{"formula": "bare Si(100), with buckled dimers (p(2×2))", "case": "surface Si atom (bonded to 3 Si, and to C of the adsorbate; 0.2 Å below the adsorbate-free surface's top heavy atom) beside reacted AlEt3 (split into C4H10Al (on Si) and C2H5 (on Si)), coverage 0.85 per nm²", "xc": "r2SCAN+rVV10", "remark": "other products may be lower", "shortest Si–Si bond length [Å]": 2.37, "maximum bond distance r_max(Si–Si) [Å]": 2.40, "Si–C bond length to the adsorbate [Å]": 1.89}